monoclinic K4LiCuAsSb (Cm)
functional: PET-OMat-S (machine-learned potential)
transverse speed of sound in a polycrystal: 1.863 km/s
elastic Debye temperature: 194.1 K

HfV2Ta6C6 (Immm)
functional: PET-OMat-S (machine-learned potential)
transverse speed of sound in a polycrystal: 2.972 km/s
elastic Debye temperature: 423.1 K

Ti4Co3IrGe4 (Pm)
functional: PET-OMat-S (machine-learned potential)
transverse speed of sound in a polycrystal: 2.907 km/s
elastic Debye temperature: 398.9 K

tetragonal LiMgRh8Zn2Ga4 (I4/mmm)
functional: PET-OMAD-S (machine-learned potential)
transverse speed of sound in a polycrystal: 2.927 km/s
elastic Debye temperature: 411.4 K

Y4HfZr2O12 (P-1)
functional: SevenNet-l3i5+D3(BJ) (machine-learned potential)
transverse speed of sound in a polycrystal: 3.541 km/s
elastic Debye temperature: 496.8 K

hexagonal Ti2VS3 (P6_322)
functional: PET-OMat-S (machine-learned potential)
transverse speed of sound in a polycrystal: 4.559 km/s
elastic Debye temperature: 616.3 K

monoclinic BaCa4Te2Se3 (Cm)
functional: PET-OMAD-S (machine-learned potential)
transverse speed of sound in a polycrystal: 2.404 km/s
elastic Debye temperature: 256.6 K

tetragonal Ga4Si2SeS (I-4)
functional: PBEsol
transverse speed of sound in a polycrystal: 2.892 km/s
elastic Debye temperature: 339.6 K

rhombohedral Sn4S7O (R3m)
functional: PBEsol
transverse speed of sound in a polycrystal: 2.579 km/s
elastic Debye temperature: 303.8 K

monoclinic CeYRh2P2 (Pc)
functional: PET-OMat-S (machine-learned potential)
transverse speed of sound in a polycrystal: 2.238 km/s
elastic Debye temperature: 281.6 K

orthorhombic Ba2Mg2PbGe (Imma)
functional: r2SCAN
transverse speed of sound in a polycrystal: 2.063 km/s
elastic Debye temperature: 214.9 K

triclinic Cd4Mg3ZnO8 (P1)
functional: MACE-MPA-0 (machine-learned potential)
transverse speed of sound in a polycrystal: 2.413 km/s
elastic Debye temperature: 332.3 K